formula & space group & system & method & remark & dissolution energy from the elemental solute [eV] \\
\hline
Td-TaIrTe₄ & - & Ge as a dilute alloying solute & r2SCAN+rVV10 & it replaces Te; with a chemical potential of -0.25 eV for the replaced atom & 0.40 \\
D019 WCo3 & P63/mmc & dilute Ti solute & DFT-r2SCAN & it replaces W; with a chemical potential of 0.0 eV for the replaced atom & -0.90 \\